First-principles data

At the r2SCAN+rVV10 level, Ca2YS3 (space group P-3m1) shows a modulus of elasticity in shear of 51 GPa and a tensile modulus of 125 GPa.